Simulation summary

DFT-r2SCAN predicts that Ca1 Pt1 Sn3 (I4mm) has a volume-normalized absorption cross section of a small nanosphere in water (400–700 nm) of 13 μm²/μm³ and a volume-normalized absorption cross section of a small nanosphere in water (700–1350 nm) of 4.9 μm²/μm³.

DFT-r2SCAN gives Mo6 V1 W1 (P4/mmm) a volume-normalized absorption cross section of a small nanosphere in water (400–700 nm) of 9.6 μm²/μm³ and a volume-normalized absorption cross section of a small nanosphere in water (700–1350 nm) of 4.0 μm²/μm³.

DFT-r2SCAN predicts that B2 Fe5 (Cmmm) has a volume-normalized absorption cross section of a small nanosphere in water (400–700 nm) of 14 μm²/μm³ and a volume-normalized absorption cross section of a small nanosphere in water (700–1350 nm) of 5.0 μm²/μm³.

DFT-r2SCAN predicts that Mg1 Sc3 (P6_3/mmc) has a volume-normalized absorption cross section of a small nanosphere in water (400–700 nm) of 23 μm²/μm³ and a volume-normalized absorption cross section of a small nanosphere in water (700–1350 nm) of 7.3 μm²/μm³.

DFT-r2SCAN predicts that Nb2 Ru9 V1 (P4/mmm) has a volume-normalized absorption cross section of a small nanosphere in water (400–700 nm) of 7.4 μm²/μm³ and a volume-normalized absorption cross section of a small nanosphere in water (700–1350 nm) of 2.9 μm²/μm³.

DFT-r2SCAN gives Au1 La2 Rh4 Sb3 (P-4m2) a volume-normalized absorption cross section of a small nanosphere in water (400–700 nm) of 18 μm²/μm³ and a volume-normalized absorption cross section of a small nanosphere in water (700–1350 nm) of 6.2 μm²/μm³.

DFT-r2SCAN gives B2 Mo3 (P4/mbm) a volume-normalized absorption cross section of a small nanosphere in water (400–700 nm) of 13 μm²/μm³ and a volume-normalized absorption cross section of a small nanosphere in water (700–1350 nm) of 3.3 μm²/μm³.

DFT-r2SCAN gives Au1 In1 Sr1 (P-62m) a volume-normalized absorption cross section of a small nanosphere in water (400–700 nm) of 27 μm²/μm³ and a volume-normalized absorption cross section of a small nanosphere in water (700–1350 nm) of 5.3 μm²/μm³.